DFT results

Compound  Symmetry  System  Functional  Remark  Result
initially bare Si(111), with adatoms and rest atoms (2×2), after adsorbing 1.3 H per nm²  -  removal of one surface atom as SiH(g), 1.53 nm² cell  rev-vdW-DF2//r²SCAN+rVV10  not checked against measurements; an upper bound  E_removal (easiest site found, any ligands from the surface) 6.00 eV
3C-SiC  F-43m  complex of a vacant carbon site and a vacant carbon site, lowest-energy structure taken separately for each charge  HSE06 hybrid DFT  not checked against measurements  charge-state transition level (+2/+1) referenced to the VBM 1.41 eV; pressure coefficient of ε(+2/+1) − E_V -4 meV/GPa; pressure coefficient of the depth of the (+2/+1) charge transition level below the conduction band edge 2 meV/GPa
β-Si3N4  -  cadmium substituting for silicon, total magnetization (μB): 2 for q = 0, 1 for q = -1  HISS  the spin is unsure; such barriers missed their lab check, and real ones can be far lower  nonradiative hole capture barrier in the Marcus approximation, charge state -1 before capture 0.02 eV
monoclinic HfO2  P21/c  Sn on Hf's site, neutral, averaged over directions  HSE06 (partly with r²SCAN force constants) + T-matrix and Boltzmann transport  the same calculation in r2SCAN missed its lab check; the host's anharmonic force constants fit less well than usual  κ_ph (T = 300 K, n_def = 1 × 10¹⁷ cm⁻³) 13.1 W/m·K; lattice component of the thermal conductivity at 300 K with 1 × 10¹⁸ defects per cm³ 13.0 W/m·K; phonon thermal conductivity at 300 K and a defect density of 1 × 10¹⁹ cm⁻³ 13.0 W/m·K; lattice thermal conductivity κ_L (300 K, 1e20 defects/cm³) 12.2 W/m·K; phononic thermal conductivity at 300 K with 1 × 10²¹ defects per cubic centimetre 8.70 W/m·K
one Au atom on free-standing monolayer 1H-MoSe2 with a vacancy of one Mo and three of its Se neighbours (cut from the upper face)  -  -  r²SCAN+rVV10  not checked against measurements; a trap on the path costs more to leave; from below, a trap on the path costs more to leave; leaving the opening costs more  through-layer migration barrier for an atom landing on the upper face, relative to its landing site 0.16 eV; permeation barrier through the sheet from the lower side, relative to the adsorption site where the atom lands 0.04 eV
N at a subsurface interstitial site of Ru(0001)  -  N in its lowest-energy position at depths up to 2.15 Å, 1.7 atoms nm⁻²  rev-vdW-DF2  -  largest atomic displacement in the host lattice 0.71 angstrom; E_strain(host) 2.03 eV
amorphous In-Ga oxide (In:Ga = 3:1)  -  H on metal at an O vacancy holding one H (charge -1; with two electrons trapped on metals)  r2SCAN meta-GGA  such values missed their lab check, which had only other elements; a learned potential made the glass; most sites may ionize in a larger cell; some sites include a lasting rearrangement of the glass; most sites are probably less stable than at charge +1  unsigned quadrupolar coupling C_Q of the ²H nucleus, average of 9 sites 0.071 MHz; lowest absolute value of C_Q(²H) across 9 sites 0.052 MHz; max. absolute ²H QCC (C_Q, 9 sites) 0.094 MHz; 1σ dispersion in the magnitude of C_Q (e²qQ/h) for ²H over 9 sites 0.014 MHz
gas-phase ion-pair formation e⁻ + ZnMe(OiPr) → Zn(OiPr)⁻ + CH3⁺ + e⁻  -  -  ωB97M-V//ωB97X-D3(BJ)  not checked against measurements  thermochemical threshold E_th(0 K) 11.25 eV
gas-phase reaction Ge(NMe2)2 → GeH(NMe2) + MeN=CH2  -  -  transition-state theory on PBE0-D3(BJ)  not checked against measurements  common logarithm of the unimolecular rate coefficient in the high-pressure limit (s⁻¹), 200 °C -3.3; common logarithm of the unimolecular rate coefficient in the high-pressure limit (s⁻¹), 300 °C -0.3; common logarithm of the unimolecular rate coefficient in the high-pressure limit (s⁻¹), 400 °C 1.8
Ti(CH3CH(CH3)O)4 adsorbed on N/Ti-terminated TiN(100)  -  -  rev-vdW-DF2  -  adsorption-induced change in zero-point energy 0.01 eV; net QTAIM charge on the adsorbate -0.84 e; adsorption-induced work function change at a coverage of one adsorbate per 1.34 nm² -0.67 eV; highest harmonic wavenumber of the adsorbate 3028 cm-1
an O vacancy near the interface of amorphous HfO2 on amorphous InGa3Zn2O8  -  0.7 Å into the amorphous InGa3Zn2O8 from interface 1, total charge +2, reaction: H in the O vacancy + H on a nearby anion → the vacancy + H2  HSE06 hybrid DFT  one path at one site in one model; the H2 is bound to the site; the reactants have a lower arrangement; not checked against measurements  forward activation energy 1.12 eV
Ir  Fm-3m  substrate-free layer, 3.11 nm thick, parallel to the (111) plane, 14 atomic planes, ordered array of 7.8 H adatoms per nm² on the upper surface  r2SCAN meta-GGA  this method missed its lab check on elements' work functions  electron work function W, mean of the top and bottom sides 5.52 eV
Sc(C5H7O2)3(cr)  -  molecular crystal, space group Pbca, 8 formula units per primitive cell, hypothetical packing copied from the V analogue  r²SCAN-D4//rev-vdW-DF2  the same calculation in rev-vdW-DF2 missed its lab check on differences between like compounds; melting and decomposition are ignored; this method overstates metal-organics' vapor pressures, on average over tenfold; a very soft mode may overstate the entropy and pressure  decimal logarithm of the saturated vapour pressure in Pa at 25 °C -2.4; decimal logarithm of the saturated vapour pressure in Pa at 75 °C 0.8; decimal logarithm of the saturated vapour pressure in Pa at 125 °C 3.2; decimal logarithm of the saturated vapour pressure in Pa at 175 °C 5.1; solid–vapour equilibrium temperature at 1 Torr 373 K
Na single atom on defective free-standing 1H-MoS2 monolayer with a four-atom vacancy (1 Mo + 3 neighbouring S) cut from the upper side  -  adsorbed state for incidence from below  r²SCAN+rVV10  this method missed its lab check  vertical displacement from the sheet midplane, upward positive -2.80 angstrom
HfN  Fm-3m  Ru in solid solution, chemical potentials bounded by the elemental phases or spontaneous vacancy formation, competing compounds not considered  PBEsol on r²SCAN geometries  the same calculation in r2SCAN missed its lab check; this route is in doubt  activation energy for Hf-vacancy-mediated diffusion at equilibrium under Hf-rich conditions, referenced to the most stable site 4.76 eV; Q (V_Hf mechanism, equilibrium, N-rich, from the most stable site) 2.75 eV
a free-standing (100) film of 6 cation layers cut from non-polar orthorhombic (Pbcn) Hf0.5Zr0.5O2  -  indexed on a 4.9 × 5.7 × 5.2 Å cell, Hf and Zr in alternate planes, bare  HSE06 on r²SCAN+rVV10 geometries  not checked against measurements  surface energy γ (mean of both faces) 1.88 J m-2; E − E(bulk monoclinic P21/c) 664.3 meV per cation; E_rel of the parent crystal (reference: bulk monoclinic P21/c) 84.1 meV per cation; magnitude of the vacuum-level offset between the two faces 0.00 eV
amorphous SiO2 with 4.1 OH per nm²  -  O atom (in Cl4HOSi2; bonded to H and Si; donating an H bond to O) of the adsorbed product of the step O-Si(SiCl3)Cl2* + H2O → O-Si(SiCl3)Cl(OH)* + HCl (earlier: Si2Cl6 binds at O-H and loses Cl as HCl; SiCl3 = trichlorosilyl), coverage 0.69 per nm²  r²SCAN+rVV10  one small patch, and a learned potential made the glass; the surface is metastable, as it has a lower form; the product may have lower forms  O-H bond distance 0.98 angstrom; O-Si bond distance 1.61 angstrom; r(H···O) as hydrogen-bond donor 1.86 angstrom; Δz above the uppermost heavy atom of the adsorbate-free surface 1.0 angstrom
adsorbed copper cluster of 3 atoms on single-layer MoSe2  -  most stable of the structures adsorbed flat  r²SCAN+rVV10  -  shortest Cu-Cu distance in the cluster 2.29 angstrom; nearest-neighbor distance to a surface Se atom 2.31 angstrom; Q_Bader of the cluster 0.42 e; m_s of the cluster (Hirshfeld, net) 0.3 Bohr magnetons; adhesion energy of the cluster to the support, without cluster relaxation energy (positive = attractive) 2.27 eV
sapphire (Al2O3)  -  ruthenium substituting for aluminum, total magnetization (μB): 0 for q = -1, 1 for q = -2  HSE06 hybrid DFT  one charge is never the lowest (negative U)  generalized coordinate change ΔQ, charge states -1/-2 1.71 amu^½ Å; largest single-atom relaxation between charge states -1 and -2 0.24 angstrom
the reaction Ni(iPr-dad)2(g) + 4 SiH2Cl2(g) → NiSi2(s) + 4 CH3C(CH2)NH2(g) + 2 SiCl2(g) + 2 C2H4(g) + 4 HCl(g)  -  iPr-dad: 1,4-diisopropyl-1,4-diazabutadiene  r²SCAN+rVV10//rev-vdW-DF2  this method missed its lab check, putting depositions too far uphill  reaction energy without zero-point or thermal corrections 7.32 eV; thermodynamic driving force as ΔG of reaction at 200 °C, each gas at 1 bar 1.60 eV; thermodynamic driving force as ΔG of reaction at 300 °C, each gas at 1 bar 0.45 eV; thermodynamic driving force as ΔG of reaction at 400 °C, each gas at 1 bar -0.70 eV
YPdZn  Pnma  r2SCAN structure, axes b < a < c  LAK + Boltzmann transport with a constant mean free path  the same calculation in r2SCAN missed its lab check; so anisotropic that a polycrystal's value can lie far from the mean  initial slope dρ_H/dB of the ordinary Hall resistivity for B ∥ a at 295 K (negative if electron-like) 2.10 ×10⁻¹⁰ m³/C; weak-field ordinary Hall coefficient at 295 K with the magnetic field along the b axis 1.80 ×10⁻¹⁰ m³/C; ordinary part of the weak-field Hall coefficient at 295 K for H//c (R_H < 0 if electron-like) 2.71 ×10⁻¹⁰ m³/C; ordinary Hall coefficient R_0 in the weak-field limit at 295 K, averaged over directions (negative for electron-like carriers) 2.21 ×10⁻¹⁰ m³/C
the aqueous cleavage of the Si-O bond of SiF3-OB(OH)3⁻ (a cluster model of borosilicate glass) by HF with H3O⁺  -  3 further explicit waters, etchant at 1 mol/L, its parts already together, associative path  ωB97M-V/SMD//B3LYP-D4  this method missed its lab check; the change with temperature is unreliable  free energy of activation ΔG_act (80 °C, max. rise from reactants or any prior minimum) 25.7 kJ mol⁻¹; log10 of the pseudo-first-order Eyring rate constant per bond in s⁻¹ at 80 °C and 1 mol/L preassociated etchant 9.1
a single W adatom on Cu(111) with Zn in a quarter of its top layer  -  -  DFT (PBEsol)  not checked against measurements; the added element's arrangement is assumed  minimum activation energy for surface diffusion by hopping 0.293 eV
gaseous GaH(NMe2)  -  name: (dimethylamido)hydridogallium  r²SCAN-D4//ωB97X-D3(BJ)  not checked against measurements  vertical IP 7.85 eV; adiabatic ionisation energy 6.68 eV; EA (vertical) 0.74 eV; adiabatic electron affinity E_ea 1.25 eV; anion vertical electron detachment energy (VEDE) 1.56 eV
polar orthorhombic (space group No. 29, Pca2_1) HfO2 containing V on 12.5% of cation sites and compensating cation-site vacancies on 3.12% of cation sites  -  unstressed, one Hf27V4O64 special quasi-random structure, single-domain, long axis labelled 1, positive 3 along the polarization relative to the fluorite parent phase  DFT-LDA  not checked against measurements  stiffness tensor element c11 287 GPa; stiffness tensor element c22 348 GPa; stiffness tensor element c33 345 GPa; stiffness tensor element c23 122 GPa; stiffness tensor element c13 87 GPa; stiffness tensor element c12 119 GPa
SiH3F* dissociation into SiH2F* and H* on the Si-terminated C49-TiSi2(021) surface (a < c < b)  -  -  rev-vdW-DF2  not checked against measurements  reaction energy for separately adsorbed reactants and products -0.93 eV
aqueous equilibrium [SiO(OH)3]⁻ + C2H5NO2 ⇌ [Si(C2H4NO2)(OH)4]⁻  -  ligand, in any protonation state: glycinate  DLPNO-CCSD(T)/CBS//B3LYP-D4 plus ωB97M-V/SMD solvation with no outer waters  not checked against measurements, and ωB97M-V/SMD's mean absolute error on binding constants is 8.1 log units  log K value for the reaction at 25 °C -1.3
the gas-phase reaction ScCl3(CO) → ScCl3 + CO  -  -  a collision-limit estimate on ωB97M(2)//PBE0-D3(BJ)  not checked against measurements  common logarithm of an upper bound on the high-pressure-limit rate constant in s⁻¹ at 200 °C 9.4; common logarithm of an upper bound on the high-pressure-limit rate constant in s⁻¹ at 300 °C 10.7; common logarithm of an upper bound on the high-pressure-limit rate constant in s⁻¹ at 400 °C 11.6
one molecule of CH4 on a suspended single-layer h-BN nanosheet with a V_6 pore (one hexagon removed) whose 6 edge atoms are each decorated with one H  -  in its physisorption well on the way out  r²SCAN+rVV10  -  perpendicular distance d of the centre of mass from the sheet's central plane 2.75 angstrom; lateral COM distance from the defect centre 0.19 angstrom; QTAIM charge of the molecule 0.00 e; shortest distance from the molecule's H to the sheet's H 2.54 Å; minimum H(molecule)–B(membrane) separation 3.12 angstrom; longest C-H bond length in the molecule 1.091 Å
gaseous c-C5F10  -  name: decafluorocyclopentane  binary-encounter-Bethe (BEB) theory on Hartree-Fock orbitals with an ωB97M-V threshold  not checked against measurements; its ionization threshold is unsure  total electron-impact ionization cross section at 15 eV 0.206 Å²; total electron-impact ionization cross section at 20 eV 0.852 Å²; total electron-impact ionization cross section at 30 eV 4.83 Å²; total electron-impact ionization cross section at 50 eV 10.6 Å²; total electron-impact ionization cross section at 70 eV 13.4 Å²; total electron-impact ionization cross section at 100 eV 15.0 Å²
coherently strained Cu film on bare TiN(100)  -  -  rev-vdW-DF2  the same calculation in r2SCAN+rVV10 missed its lab check on wetting  ΔE per atom for adding monolayer 1 from unstrained bulk metal (< 0 for wetting) 0.94 eV; formation energy per atom of monolayer 2 relative to the unstrained bulk metal -0.22 eV; formation energy per atom of monolayer 3 relative to the unstrained bulk metal 0.06 eV; change in surface energy on adding the first monolayer, relative to the bulk metal 1.68 J m-2; binding energy per atom of the first monolayer relative to free atoms (positive = bound) 2.66 eV
polar orthorhombic (Pca21) Hf0.5Zr0.5O2 with La on 6.25% of the cation sites and compensating vacancies on 1.56% of the O sites  -  (111) film at -3% biaxial strain, one quasi-random Hf15Zr15La2O63 cell, single domain, axis 1 the long one and 3 along the polarization as counted from fluorite  r2SCAN meta-GGA  not checked against measurements  stiffness tensor element c44 80 GPa; stiffness tensor element c55 70 GPa; stiffness tensor element c66 105 GPa